Relaxed structures from a DFT study of a vacancy of O next to interstitial H in SnO (P4/nmm)

They can include metastable forms, forms that only their symmetry keeps from distorting, and reference structures, such as a clean host or a free molecule. Many lattices were held, and may come from another functional. Learned potentials proposed many of the starting structures, and made any amorphous part.

A supercell with the defect (1 H, 59 O and 60 Sn atoms, charge +1), relaxed in r2SCAN:
120
Lattice="-3.8079 -7.6159 9.8774 7.6159 3.8079 9.8774 -7.6159 11.4238 0" pbc="T T T"
Sn -2.862 4.752 1.161
Sn -6.645 8.503 1.19
Sn -0.95 -0.944 3.812
Sn -4.768 2.846 3.784
Sn -0.954 2.839 3.802
Sn -4.763 6.674 3.804
Sn -0.964 6.657 3.78
Sn -4.743 10.49 3.814
O -2.873 -0.952 4.944
O -2.858 2.845 4.939
O -4.778 4.752 4.936
O -0.96 4.75 4.929
O -2.872 6.656 4.945
O -4.746 8.579 4.949
O -0.959 8.553 4.94
O -0.938 -2.841 4.973
O 0.97 -0.937 4.96
O -0.956 0.947 4.968
O -4.786 0.957 4.962
O 2.878 0.974 4.98
O 0.943 2.849 4.954
O -6.652 6.678 4.965
O -2.838 10.49 4.969
Sn -2.868 -2.85 6.095
Sn -2.869 0.949 6.11
Sn 0.954 0.955 6.123
Sn -6.679 4.757 6.076
Sn -2.861 4.751 6.093
Sn 0.945 4.758 6.093
Sn -6.648 8.585 6.118
Sn -2.846 8.566 6.106
Sn -2.819 12.396 6.086
Sn -4.783 -0.936 8.72
Sn -0.954 -0.95 8.719
Sn -0.96 2.848 8.72
Sn -8.53 2.872 8.707
Sn -4.739 2.857 8.709
Sn 2.819 2.85 8.705
Sn 2.866 6.634 8.72
Sn -8.574 6.696 8.735
Sn -4.746 6.671 8.722
Sn -0.959 6.654 8.715
Sn -4.752 10.485 8.72
Sn -0.923 10.462 8.734
Sn -0.994 14.281 8.692
O 4.764 2.846 9.802
O -6.672 2.871 9.831
O -2.876 -4.731 9.931
O -4.79 -2.832 9.872
O -0.959 -2.842 9.9
O 0.959 -0.953 9.868
O -6.707 -0.926 9.896
O -2.874 -0.945 9.859
O -0.956 0.94 9.875
O -8.617 0.997 9.864
O -4.775 0.96 9.885
O 2.853 0.959 9.882
O -2.855 2.845 9.878
H -10.423 2.886 9.899
O 0.936 2.851 9.879
O 2.854 4.738 9.887
O 6.72 4.703 9.876
O -8.605 4.758 9.879
O -4.752 4.757 9.869
O -0.963 4.755 9.87
O 0.954 6.643 9.856
O 4.792 6.619 9.894
O -6.667 6.665 9.869
O -2.856 6.667 9.89
O 2.872 8.528 9.871
O -4.739 8.586 9.87
O -0.942 8.559 9.876
O 0.971 10.446 9.948
O -2.812 10.512 9.872
O -0.869 12.432 9.881
Sn -2.873 -2.809 11.047
Sn 0.963 -2.843 11.031
Sn -2.859 0.95 11.031
Sn 0.945 0.945 11.034
Sn -6.67 0.971 11.03
Sn 4.761 0.968 11.019
Sn 0.94 4.748 11.031
Sn 4.759 4.733 11.028
Sn -6.648 4.769 11.021
Sn -2.852 4.756 11.034
Sn 0.96 8.511 11.044
Sn -2.843 8.574 11.03
Sn -2.851 -6.594 11.058
Sn 2.85 -0.938 13.647
Sn -0.952 2.84 13.649
Sn -4.735 6.671 13.634
Sn -0.96 6.67 13.631
Sn -0.956 -4.768 13.678
Sn -0.946 -0.968 13.66
Sn -4.755 2.846 13.66
Sn 2.838 2.861 13.675
Sn -0.934 10.511 13.666
O -0.943 -2.879 14.829
O -2.857 -0.966 14.797
O 0.954 -0.973 14.826
O 4.769 -0.92 14.782
O -0.944 0.933 14.808
O 2.834 0.952 14.817
O -2.855 2.834 14.807
O 0.937 2.861 14.835
O -4.737 4.768 14.789
O -0.962 4.757 14.777
O -6.641 6.668 14.78
O -2.84 6.68 14.81
O 0.929 6.666 14.796
O -4.743 8.578 14.79
O -0.944 8.6 14.774
Sn -2.844 4.756 15.947
Sn -2.845 8.592 15.939
Sn 0.975 -2.869 15.952
Sn -2.852 0.934 15.959
Sn 0.943 0.944 15.975
Sn 0.92 4.769 15.959
Sn 2.858 -0.94 18.61
Sn -0.957 2.838 18.609
